Computed values

Calculations on the Hf-N pair (Hf_Y–N_O) in cubic yttrium oxide (charge -1, spin 1/2, on the Y site with 6 O at a mean 2.28 Å, about C1 symmetry, nucleus: Y with 6 O at 2.24 to 2.38 Å, 3.81 Å from the atom with the most spin) with DD-PBE0 on HSE06 geometries (remark: hardly checked against measurements for such a metal; the orbital term is left out, and may be large; the isotropic part lacks core polarization) yield an A_iso(⁸⁹Y) of -21.6 MHz and an Y-89 axial HFCC b (A∥ = a_iso + 2b) of -2.64 MHz.